DFT results

Crystal; Symmetry; System; Method; Remark; Result; experiment
VTiCN; P4/mmm; -2% uniaxial strain along [001]; LDA; -; "DOS near EF (about ±0.2 eV) 0.500 states/eV per atom; avg. Fermi velocity vF 5.184 10⁵ m/s; uniaxial stress σ (positive in tension) -15.06 GPa"; -
Al₄PtMn; I422, #97; on the lattice of MnCuAl4; PBE; -; "DOS near EF (about ±0.2 eV) 0.457 states/eV per atom; maximum spin magnetic moment on a single atom 1.737 μ_B"; -
AuCu3-type ThSn3; Pm-3m; -; optB86b-vdW; -; "DOS near EF (about ±0.2 eV) 0.771 states/eV per atom; shear modulus (VRH average) 32.70 GPa; polycrystalline Young's modulus (Hill) 85.45 GPa; C11 101.2 GPa; C12 59.89 GPa; C44 44.52 GPa"; -
PtTiZr₂Si₄; Pm, #6; -1% biaxial strain in the (001) plane; PBEsol; doubtful: the average over energy may be far from the value at the Fermi level itself, and can even change the other way; DOS near EF (about ±0.2 eV) 0.474 states/eV per atom; -
RuFe; Cmmm; at 16 GPa; r2SCAN; -; "DOS near EF (about ±0.2 eV) 0.806 states/eV per atom; avg. Fermi velocity vF 4.669 10⁵ m/s; spin polarisation near the Fermi level 18.42 %; maximum spin magnetic moment on a single atom 2.918 μ_B"; -
Fe (iron); Fm3̄m, #225; -; PBEsol; -; "DOS near EF (about ±0.2 eV) 1.617 states/eV per atom; avg. Fermi velocity vF 3.797 10⁵ m/s; spin polarisation near the Fermi level -7.41 %"; -
hcp copper; -; -; BLYP; -; "DOS near EF (about ±0.2 eV) 0.322 states/eV per atom; avg. Fermi velocity vF 10.10 10⁵ m/s; shear modulus (VRH average) 38.70 GPa; polycrystalline Young's modulus (Hill) 105.1 GPa; C11 176.8 GPa; C12 112.7 GPa"; "Cu (Fm-3m): shear modulus 44 GPa (approximate value); Cu (fcc, Fm-3m): Young's modulus 130 GPa"
IrLaCsO₄; I4mm, #107; -; BLYP; -; DOS near EF (about ±0.2 eV) 0.696 states/eV per atom; -
MoNbSe4; P-6m2; -0.8% biaxial strain in the (0001) plane; GFN1-xTB (tight binding); -; "DOS near EF (about ±0.2 eV) 0.795 states/eV per atom; strain-induced change in total energy 0.897 meV per atom; mean biaxial stress (tension positive) -1.106 GPa"; -
AlCuAgPt; Pmmm, #47; +1% biaxial strain in the (001) plane; LDA; -; "DOS near EF (about ±0.2 eV) 0.373 states/eV per atom; avg. Fermi velocity vF 6.878 10⁵ m/s; strain-induced change in total energy 1.937 meV per atom; mean biaxial stress (tension positive) 2.268 GPa"; -
NiCu₅Ti₄; P4/mmm, #123; -; PBEsol; -; "DOS near EF (about ±0.2 eV) 0.994 states/eV per atom; spin polarisation near the Fermi level 7.60 %"; -
AgNb; P6₃/mmc, #194; on the lattice of NbCu; PBEsol; doubtful; DOS near EF (about ±0.2 eV) 0.565 states/eV per atom; -